Computed values

Q: What does MACE-MPA-0 (machine-learned potential) give for the (100) surface of MgLaSn (space group P4/nmm) (13.8 Å film)?
A: The surface energy is 0.81 J/m².

Q: What does r2SCAN+SOC give for the (001) facet of Ca6Pt5Au (space group No. 71) (film 22.0 angstroms in thickness) (remark: doubtful: it includes the strain energy of another functional's geometry)?
A: The surface energy is 0.88 J/m².

Task: estimate the r2SCAN meta-GGA result for the (11-20) facet of Zr2InN (space group No. 166) (film 9.8 angstroms in thickness).
Answer: surface energy 1.64 J/m²

Task: estimate the r2SCAN meta-GGA result for the (100) surface of In2BPAs2 (space group Imm2) (7.6 Å film).
Answer: surface energy 0.36 J/m²